Computed values

Formula  Symmetry  Case  Method  Remark  ΔH<sub>f</sub> [eV/atom]
rhombohedral Cs<sub>3</sub>I<sub>12</sub>In<sub>2</sub>Li<sub>2</sub>Rb  R3m  -  GGA-PBEsol  -  -1.25
KNaGa<sub>2</sub>O<sub>4</sub>  P-1, #2  -  r²SCAN+rVV10  doubtful: it includes the strain energy of another functional's geometry  -2.03
MoReS<sub>2</sub>Se<sub>2</sub>  P3m1, #156  -  vdW-DF-C09  doubtful: it includes the strain energy of another functional's geometry  -0.60
ordered Ga<sub>0.2</sub>Al<sub>0.8</sub>N  R3m, #160  -  LDA  -  -1.57
ScLuSi<sub>2</sub>O<sub>7</sub>  C2, #5  -  SevenNet-0 (machine-learned potential)  -  -3.26
Pb<sub>2</sub>NbTiO<sub>6</sub>  P4/mmm, #123  -  LDA  doubtful: it includes the strain energy of another functional's geometry  -2.59
As<sub>2</sub>Te<sub>2</sub>S  R3m, #160  -  PBE+D3(BJ)  -  -0.04
Ga5P2As2Sb  I-4m2  -  r²SCAN+rVV10  doubtful: it includes the strain energy of another functional's geometry  -0.38
Eu<sub>2</sub>Cu<sub>9</sub>Co<sub>3</sub>As<sub>7</sub>  P-6, #174  -  PBE+U  -  -0.20
SnSSe  P3m1  P3m1 order with 10% unlike pairs  PBE+D3(BJ)  -  -0.45
LaYAl<sub>2</sub>O<sub>6</sub>  P3m1, #156  -  WC  doubtful: it includes the strain energy of another functional's geometry  -2.93
ordered Ta<sub>0.5</sub>Nb<sub>0.5</sub>O<sub>2</sub>  Pmn2<sub>1</sub>, #31  -  GGA-PBEsol  -  -2.63
H<sub>2</sub>TiWO<sub>6</sub>  R3, #146  -  GGA-PBEsol  -  -1.90
Sn4S5Te3  Cm  -  PBE+SOC  doubtful: it includes the strain energy of another functional's geometry  -0.20
Al2SeS  P-6m2  -  LDA  -  -0.89
ordered Cd<sub>0.25</sub>Zn<sub>0.75</sub>Te  Amm2, #38  -  GGA-PBE  -  -0.45